DFT results

Within r²SCAN, a Ga atom (bonded to 4 O at 1.79 to 1.89 Å) (the higher in coupling of 2 such) in amorphous ternary oxide containing indium and gallium in a mole ratio of 1 to 1 (quenched structure 5, no defects) (remark: such values missed their lab check; a learned potential made the glass) is found to have a ⁷¹Ga C_Q of -15.6 MHz and a quadrupole asymmetry parameter η of 0.77.
Within r²SCAN on r²SCAN+rVV10 geometries, an unsupported (-111) nanosheet comprising 6 cationic layers of m-ZrO2 (P21/c) (clean surfaces, 2 Sm substituting for Zr and 1 O vacancy per 44 Å² cell, dopants in the surface cation layer) (remark: the same calculation in r2SCAN+rVV10 missed its lab check) is found to have an energy of segregation from the centre of the film (negative if favourable) of -1.134 eV per Sm.
Within B3LYP-D4/C-PCM, the intermediate in the aqueous cleavage of the Ge-Ge bond of GeH2(GeH3)-GeH3 (a cluster model of germanium) by HF2⁻ (no further explicit waters, etchant at 1 mol/L, direct path with no adduct; at this point: with the bond broken and a new group on the center) is found to have a Ge-Ge bond distance (bond to the leaving group) of 3.825 Å, a Ge–F bond distance (new bond) of 1.843 Å and an angle θ between the newly formed bond and the bond to the leaving group (LG) of 168 deg.
Within HSE, a complex of substitutional Sr on the Zr site and a F interstitial in m-ZrO2 (ground-state structure at each charge state q) (remark: it may have changed its form; not checked against measurements) is found to have an E_form(ε_biax = -2%) − E_form(ε_biax = 0), (001) plane, q = -3, E_F = E_V of 636 meV.